{"compound": "amorphous InGaZnO4", "system": "Ga atom (bonded to 4 O; to 5 O without the defect; 2.43 Å from the defect) at an O vacancy (charge 0; the missing O was bonded to 3 In and 1 Ga; nearest metals In at 1.8 Å, In at 2.0 Å, In at 2.2 Å, Ga at 2.4 Å and Ga at 3.3 Å)", "method": "DFT-r2SCAN", "remark": "not checked against measurements; a learned potential made the glass; with the core hole its sign may differ", "Ga 1s XPS binding energy shift (initial-state approximation) referenced to the mean of all Ga sites in the defect-free film [eV]": 0.12, "initial-state Ga 1s core-level binding energy shift relative to the same atom in the defect-free structure [eV]": 0.23}
{"compound": "amorphous Ga2O3", "system": "Ga atom (neighbours O at 1.80, 1.87, 1.89 and 1.90 Å; nearest metal Ga at 2.94 Å; 2.37 Å from the defect) at interstitial H (charge +1; as a hydroxyl; nearest metals Ga at 2.4 Å, Ga at 2.6 Å, Ga at 2.6 Å, Ga at 3.1 Å and Ga at 3.4 Å)", "method": "DFT-r2SCAN", "remark": "not checked against measurements; a learned potential made the glass; includes a lasting rearrangement of the glass; without the cell's charged background, about 0.2 eV higher per unit of positive charge; with the core hole its sign may differ", "Ga 1s XPS binding energy shift (initial-state approximation) referenced to the mean of all Ga sites in the defect-free film [eV]": 0.42, "initial-state Ga 1s core-level binding energy shift relative to the same atom in the defect-free structure [eV]": 0.39}
{"compound": "amorphous 1:3:2 indium-gallium-zinc oxide", "system": "Ga atom (bonded to 4 O; 2.86 Å from the defect) at interstitial H (charge -1; as H on metal; nearest metals In at 1.7 Å, Zn at 1.9 Å, Ga at 2.3 Å, Ga at 2.9 Å and In at 3.3 Å)", "method": "DFT-r2SCAN", "remark": "not checked against measurements; a learned potential made the glass; usually not the lowest form at this charge; without the cell's charged background, about 0.2 eV higher per unit of positive charge; with the core hole its sign may differ", "Ga 1s XPS binding energy shift (initial-state approximation) referenced to the mean of all Ga sites in the defect-free film [eV]": 0.07, "initial-state Ga 1s core-level binding energy shift relative to the same atom in the defect-free structure [eV]": -0.09}
{"compound": "a-Ga-Zn-O (cation ratio Ga:Zn = 2:1)", "system": "Ga atom (bonded to 4 O; 3.84 Å from the defect) at interstitial H (charge -1; as H on metal; nearest metals Ga at 1.7 Å, Ga at 1.8 Å, Ga at 3.2 Å, Ga at 3.3 Å and Ga at 3.6 Å)", "method": "DFT-r2SCAN", "remark": "not checked against measurements; a learned potential made the glass; usually not the lowest form at this charge; includes a lasting rearrangement of the glass; without the cell's charged background, about 0.2 eV higher per unit of positive charge; with the core hole its sign may differ", "Ga 1s XPS binding energy shift (initial-state approximation) referenced to the mean of all Ga sites in the defect-free film [eV]": 0.45, "initial-state Ga 1s core-level binding energy shift relative to the same atom in the defect-free structure [eV]": 0.13}